Calculated properties

As₄CsFe₄Rb (#65), (100) in-plane biaxial strain of -2.4% | LDA (remark: doubtful: it includes the strain energy of another functional's geometry) | energy relative to the unstrained cell: -12.70 meV/atom
wurtzite CdSe (P63mc), +0.75% shear strain between [11-20] and [1-100] | bond-order (force field) | energy relative to the unstrained cell: 0.111 meV/atom | shear stress: 0.136 GPa
AlAsGa₃Sb₃ (#38), (001) in-plane biaxial strain of +1.2% | CHGNet 0.3.0 (machine-learned potential) | energy relative to the unstrained cell: 0.793 meV/atom | mean in-plane stress, positive in tension: 0.392 GPa
GaInO₃ (#8), uniaxially strained by -1% along [010] | PET-MAD-S 1.6 (machine-learned potential) | energy relative to the unstrained cell: 0.905 meV/atom | uniaxial stress, positive in tension: -2.390 GPa